crystal  space group  method  B_0 [GPa]  measured
ordered CdSn0.5Ge0.5As2  Aem2, orthorhombic  PET-OMat-S (machine-learned potential)  46  -
Ca-In-Sn compound Ca5In4Sn  P4/mmm, tetragonal  MACE-MPA-0 (machine-learned potential)  32  -
Y3CuO6  P-1  MACE-MPA-0 (machine-learned potential)  143  -
calcium mercury oxide (Ca3HgO)  Pm-3m, cubic  PET-OMat-S (machine-learned potential)  49  -
Pt-Rh-Al compound PtRh3Al  Imm2, orthorhombic  DFT-r2SCAN  245  -
manganese bromide (MnBr2)  C2/m, monoclinic  rVV10  24  MnBr2 (P-3m1): bulk modulus = 18.7 GPa
InNiSb  F-43m  DFT-PBEsol  97  -
YScSb  I4/mmm  N12  76  -
MgBe3SeTe3  Amm2, orthorhombic  MACE-MPA-0 (machine-learned potential)  56  -
Sc6In2ON  P4/mmm, tetragonal  DFT-r2SCAN  109  -
platinum selenide (PtSe2)  P21/c, monoclinic  r2SCAN+rVV10  44  -
potassium mercury fluoride (KHg2F5)  Immm, orthorhombic  DFT-r2SCAN  56  -